Computed values

rhombohedral KNa2AsI6 [R3], Zn(As) center, substitution level 1/4 | LC-ωPBE | calculated E_gap (HOMO-LUMO) 4.379 eV | net spin magnetic moment per cell 1 μB | largest local magnetic moment (spin contribution) 0.216 μB